Q: What does LDA give for SnSi5 (P3m1)?
A: The formation energy from the elements is 0.1 eV per atom.

Task: estimate the LDA result for tetragonal RhCuMo2 (P4/mmm, #123).
Answer: formation energy from the elements 0.1 eV per atom

Task: estimate the LAK result for tetragonal In4V2Hf (I4/mmm, #139) (remark: doubtful: it includes the strain energy of another functional's geometry).
Answer: formation energy from the elements 0.2 eV per atom

Q: What does PET-OMat-S (machine-learned potential) give for MgHg2S3 (Imm2)?
A: The formation energy from the elements is -0.5 eV per atom.

Task: estimate the PBEsol result for monoclinic PbSn3Ca2Te6 (C2, #5) (remark: doubtful: it relaxed to a cell whose proportions differ from the given one's by over 8%).
Answer: formation energy from the elements -0.7 eV per atom

Q: What does r²SCAN give for Al3PAs2 (I4/mmm)?
A: The formation energy from the elements is -0.3 eV per atom.

Task: estimate the PBEsol result for tetragonal CdAg2I4 (P-42m, #111).
Answer: formation energy from the elements -0.5 eV per atom

Task: estimate the LDA result for orthorhombic Ga3In2P4As (Imm2, #44) (remark: doubtful: it includes the strain energy of another functional's geometry).
Answer: formation energy from the elements -0.3 eV per atom

Task: estimate the r2SCAN+SOC result for orthorhombic Pd2MoTa (Cmmm, #65) (remark: doubtful: it includes the strain energy of another functional's geometry).
Answer: formation energy from the elements -0.1 eV per atom

Task: estimate the vdW-DF3-opt1 result for orthorhombic Rb4HICl2 (Cmmm, #65) (remark: doubtful: it includes the strain energy of another functional's geometry).
Answer: formation energy from the elements -1.6 eV per atom

Q: What does HSE06 give for hexagonal Cd5Pt (P-62m, #189) (remark: doubtful: it includes the strain energy of another functional's geometry)?
A: The formation energy from the elements is -0.2 eV per atom.

Q: What does rVV10 give for monoclinic As2OSe2 (P21, #4)?
A: The formation energy from the elements is -0.5 eV per atom.

Task: estimate the PBEsol result for hexagonal InTi4MgN2 (P-6m2, #187).
Answer: formation energy from the elements -1.1 eV per atom

Q: What does PBEsol give for Pb4Hg2SnTe7 (R3m)?
A: The formation energy from the elements is -0.2 eV per atom.

Q: What does PET-OMat-S (machine-learned potential) give for orthorhombic SnCdAg2S2Se2 (Fmm2, #42)?
A: The formation energy from the elements is -0.4 eV per atom.

Q: What does HSE06 give for chalcopyrite InLiS2?
A: The formation energy from the elements is -1.1 eV per atom.